r2SCAN run on MgGa2SiN4 (space group I-42m) finished: net spin moment = 0.00 Bohr magnetons per atom
r2SCAN run on Li3Mn3Sn2 (space group P4mm) finished: bulk modulus B0 = 45 GPa
r2SCAN run on AgCd3 (space group P-6m2) finished: cell volume per atom = 20.1 Å3/atom
r2SCAN run on niobium(V) oxide (Nb2O5) (space group C2) finished: net spin moment = 0.00 Bohr magnetons per atom
r²SCAN+U run on potassium copper oxide (K5CuO4) (space group P2_1/c), (010)-oriented surface finished: specific surface energy = 0.42 J/m^2
HSE06 run on RbSbS2 (space group C2/c) finished: calculated minimum direct energy gap = 2.47 eV
phonons at Γ and the response to a field (r²SCAN+rVV10) run on gold aluminum tin telluride (AuAlSnTe4) (space group I-4), temperature: 600, bands: hse06, carriers: holes, doping: 19 finished: zero-frequency dielectric constant ε(0) given to AMSET = 14.4, effective PO phonon energy ħω_PO = 19 meV
HSE06, with r²SCAN's spin-orbit correction run on Ba3InAsP2 (space group Cmce), light: sun, lifetime: 1, gap: HSE06, bands: semilocal finished: calculated band gap Eg in the photovoltaic cell = 1.24 eV
the Bethe-Salpeter equation (on r²SCAN's bands, from G0W0's gap) run on SrCa(O2)2 (space group C2), gap: G0W0 finished: calculated optical gap (first bright exciton, based on the G₀W₀ band gap) = 5.93 eV
r2SCAN run on YPtSbO6 (space group P312) finished: direction-averaged CLTE at 300 K (full QHA with r2SCAN) = 4.1 10⁻⁶/K, proportion of the positive part of the thermal expansion coefficient α at 300 K cancelled by phonons with Grüneisen parameter γ < 0, from the r2SCAN functional = 6 %
r2SCAN run on defect chalcopyrite zinc aluminum telluride finished: cell volume per atom = 31.1 Å3/atom
r2SCAN run on intermetallic Mg2Hg (22-43) surface (space group P6_222) finished: specific surface energy = 0.65 J/m^2
r²SCAN+rVV10 run on BiInGe2Te6 (space group R3) finished: rigidity modulus = 15 GPa, E-modulus = 37 GPa
r2SCAN run on Rb6BaSi8O20 (space group P4/mbm) finished: cell volume per atom = 16.0 Å3/atom
phonons alone in PBEsol, with the spins held in order, at 300 K run on intermetallic FeNiPd2 (space group P4/mmm) finished: intrinsic (phonon-limited) resistivity ρ at 300 K = 2.97 uOhm cm, mean free path of conduction electrons at 300 K limited by lattice vibrations alone = 56.4 nm
HSE06 run on Pb3SeS2 (space group I4/mmm) finished: calculated Eg = 0.80 eV
HSE06 run on wurtzite GeC (space group P63mc) finished: cell volume per atom = 11.8 Å3/atom
HSE06 run on GaGeSe (space group R-3m) finished: calculated Eg = 1.04 eV
r2SCAN run on lanthanum palladium arsenide (LaPdAs) (space group P6_3/mmc) finished: cell volume per atom = 22.4 Å3/atom
Boltzmann equation in the hybrid HSE06 run on K2ZnV2O7 (space group P-421m), temperature: 300 finished: HSE06-BTE ⟨κl⟩ at 300 K = 0.95 W m-1 K-1, smallest principal value of the HSE06 BTE lattice thermal conductivity tensor at 300 K = 0.58 W m-1 K-1, κL anisotropy (max/min) at 300 K from the HSE06 phonon BTE = 1.96, average phonon linewidth as a percentage of frequency at 300 K from a BTE calculation at the HSE06 level = 6.00 %, coherence fraction κC/κL at 300 K (HSE06, BTE) = 38.81 %
r²SCAN+U run on platinum tungsten oxide (PtWO4) (space group Pnma), (001)-oriented surface finished: specific surface energy = 0.38 J/m^2
r²SCAN+rVV10 run on bismuth tin telluride (BiSn3Te2) (space group P-3m1) finished: cell volume per atom = 32.8 Å3/atom
r²SCAN+U run on cupric oxide (CuO) (space group P3_221) finished: heat of formation = -0.73 eV per atom; vs measured: CuO (C2/c): formation enthalpy = -0.835 eV/atom (291 K)
AMSET without the carriers' screening of phonons (r²SCAN's bands fitted to HSE06's, with spin-orbit coupling) run on silver mercury aluminum telluride (AgHg2AlTe4) (space group Pc), temperature: 300, bands: hse06, carriers: electrons, doping: 19 finished: AMSET thermopower at n = 10¹⁹ cm⁻³ and T = 300 K = -63 uV/K, maximum n-type power factor at 300 K (AMSET) = 2.9 μW/(cm K²), peak n-type thermoelectric power factor S²σ at 300 K along the most favorable axis, from AMSET = 3.1 μW/(cm K²), AMSET n-type PF_best/PF_worst at 300 K and the optimal doping for the best axis = 1.2, zT_max (n-type, 300 K, assumed κ_lat) = 0.08